1/6[11-2](111) slip in palladium (space group Fm-3m) (beside an intrinsic fault, as in twinning) was studied in RPBE on r2SCAN geometries (remark: not checked against measurements), where its unstable stacking energy measured from the perfect lattice, with relaxation only perpendicular to the slip plane equals 250 mJ/m² and its generalized stacking fault energy (GSFE) at the end of the slip path, referenced to the perfect crystal, relaxed only normal to the fault plane equals 125 mJ/m².
Within r2SCAN+rVV10, a full inhibitor layer of 1,3-diisopropylimidazol-2-ylidene (bound by IiPr → C9H15N2* + ½ H2) on pristine Mo(110) (1.54 nm² cell, 2.0 molecules per nm²) is found to have a workfunction of 2.65 eV.
Within r2SCAN, the (109)[010] symmetric tilt boundary of C11b-MoSi2 is found to have a largest interstitial void radius, measured to the nearest nucleus of 2.10 Å.
Within rev-vdW-DF2 with HSE06 band edges, an arsenic substitutional on boron in zinc-blende boron monophosphide (space group F-43m) (with the pure elements as reservoirs) (remark: not converged with the cell's size; not checked against measurements) is found to have a formation energy (EF = Eg/2) of 4.37 eV and an energetically most favorable charge state, Fermi level halfway between VBM and CBM of 1 e.